1. nitrided SiO2 on Si(001), Si atom (bonded to 1 O at 1.64 Å, 2 N at 1.76 to 1.82 Å and 1 Si at 2.44 Å; 1.3 Å into the amorphous SiO2 from the interface) in a stack: HSE06 ΔSCF (remark: atoms' shifts narrowly missed their lab check; one small model of the interface; the frozen core made Si's shifts 12% too large in test molecules; includes this model's interface dipole) core-level Si 2p binding-energy shift (relative to the mean line inside the Si) 2.75 eV